Calculated properties

WC run on MnPtO₂ (P4/mmm, tetragonal) finished: DOS within ~0.4 eV of EF = 0.386 states/eV per atom, largest local magnetic moment (spin contribution) = 4.348 μ_B
LDA run on Sn₂VS₆ (P-3m1, trigonal) finished: spin polarization P close to the Fermi level = 83.64 %, largest local magnetic moment (spin contribution) = 1.012 μ_B
PET-OMAD-S (machine-learned potential) run on hcp Fe (P6₃/mmc, hexagonal) finished: lowest zone-center optical phonon frequency (negative if imaginary) = 248.4 cm-1
PBE+D3(BJ) run on AuK₂P (Cmcm, orthorhombic) finished: theoretical energy band gap = 0.88 eV